Ca8LiPd3 [P422] by MACE-MPA-0 (machine-learned potential) → c44 11.84 GPa, Poisson's ratio (Voigt–Reuss–Hill average) 0.286, longitudinal wave speed cL in a polycrystal 3.938 km/s, polycrystalline transverse sound velocity 2.155 km/s, θD^el 231.5 K
IrPd3GeSi3 [R3, No. 146] by r2SCAN → lowest ω_opt(Γ) (< 0 if imaginary) 76.18 cm⁻¹
B2AsP [P-4m2, No. 115] by HSE06 → computed energy gap 1.81 eV
NiRuMoNb [P-1, No. 2] by r2SCAN+rVV10 → atomic volume 14.1 Å^3/atom
CdSr2S3 [Immm, No. 71] by PBEsol (remark: doubtful) → directional harmonic mean hole mass ⟨1/mh*⟩⁻¹ 0.623 m_e
GaPdZr [Cm, No. 8] by HSE06 → density of states within about 0.4 eV of the Fermi energy 0.470 states/eV per atom
Na2CsI3 [P-3m1, No. 164] by HSE06 → computed energy gap 4.45 eV
platinum diantimonide [Pnnm, No. 58] by LDA (VWN) → density of states within about 0.2 eV of the Fermi energy 0.254 states/eV per atom
Cd5MgS6 [Cm, No. 8], (010)-plane biaxial strain: -3.6%, cell clamped out of plane by PBEsol → E_strained − E_unstrained 28.52 meV/atom, average in-plane stress (tensile positive) -5.579 GPa
W2V [I4/mmm, No. 139] by HISS → density of states within about 0.2 eV of the Fermi energy 0.415 states/eV per atom, average Fermi velocity 7.220 10⁵ m/s
La4O [Pm-3m, No. 221], under biaxial strain of -2.4% in the (110) plane by r2SCAN → mass per unit volume 6.976 g/cm3, mean nearest-neighbour (NN) spacing 2.768 Å, shortest O–neighbor distance in the first coordination shell 2.537 Å, maximum first-shell bond length around oxygen 2.590 Å, perpendicular strain ε⊥ along the (110) normal 1.665 %
CsRbCa2Bi2 [P4mm] by PBEsol → K0 17 GPa
YNaSSe [R3m, No. 160] by G0W0+BSE → binding energy of the lowest zero-momentum exciton 0.541 eV, excitation energy of the lowest-lying bright excitonic state 3.850 eV, refractive index at λ = 589 nm from the Bethe–Salpeter equation 2.459
Hf2CSi [P6_3/mmc, No. 194] by PET-OMAD-S (machine-learned potential) → atomic volume 15.2 Å^3/atom
TaLuN2O [Pmc2_1, No. 26] by r2SCAN → directional harmonic mean hole mass ⟨1/mh*⟩⁻¹ 0.673 m_e
Mg2V2O7 [C2/m], -1.5% biaxial strain in the (100) plane, other dimensions held by HSE06 → computed Eg (direct) 4.287 eV
InYOSe2 [P4/nmm, No. 129] by PBEsol → K0 77 GPa
ordered GdCuGe0.5Sn0.5 [P-6m2, No. 187] by r2SCAN → c13 57.15 GPa, c33 90.05 GPa, c44 54.52 GPa, maximum spin magnetic moment on a single atom 7.089 μ_B, Poisson's ratio (Voigt–Reuss–Hill average) 0.253, longitudinal wave speed cL in a polycrystal 4.243 km/s
LaAlB2O6 [R-3] by r2SCAN+D3(BJ)-ATM (remark: doubtful) → effective mass of electrons 3.69 m_e
Ca2AuZn6 [P-3m1] by SevenNet-l3i5 (machine-learned potential) (remark: without LO-TO splitting) → ω_max(Γ) 169 cm⁻¹
YSm2Cd [P4mm, No. 99] by PET-OMat-S (machine-learned potential) → G_VRH 22.54 GPa, Young's modulus (Voigt–Reuss–Hill average) 56.93 GPa, c11 64.18 GPa, c12 24.78 GPa, c13 32.23 GPa, c33 53.74 GPa
Cu5CaSi [P4/mmm, No. 123] by HSE06 (remark: doubtful: it includes the strain energy of another functional's geometry) → ΔEf 0.14 eV per atom
Ta3NbPt [Cm] by PET-OMat-S (machine-learned potential) → G_VRH 59.90 GPa, Young's modulus (Voigt–Reuss–Hill average) 163.2 GPa, Γ-point frequency of the computational cell's topmost phonon branch 198.8 cm⁻¹, formation energy referenced to the C2/m phases of Nb4Pt and Ta4Pt 5.243 meV/atom, Poisson's ratio (Voigt–Reuss–Hill average) 0.363, longitudinal wave speed cL in a polycrystal 4.208 km/s
Cu2CdSiS2Te2 [C2] by PBEsol → effective mass of electrons 0.11 m_e